Compound  Symmetry  System  Functional  Remark  Result
GaAs  F-43m, #216  As-site C at the As-core Frank partial dislocation of vacancy character, b = 1/3⟨111⟩, ξ = ⟨110⟩, SF plane (111), best core geometry from the search, supercell length 16.0 Å per defect along the line  HSE06 on r2SCAN geometries  not checked against measurements; includes the potential of a charged line, which depends on the cell  ε(+1/-1) − E_VBM,bulk at the core 0.57 eV
SiC  F-43m  O on C's site at the C core of the 30° Shockley partial, Burgers vector 1/6⟨112⟩, line along ⟨110⟩, glide plane (111), core structure: glide set, with its core atoms paired along the line, one defect per 12.3 Å of line  r²SCAN  not checked against measurements  ε(+1/0) − E_VBM,bulk at the core 0.99 eV; bulk defect level (+2/+1) above Ev 1.43 eV; bulk defect level (+1/0) above Ev 1.69 eV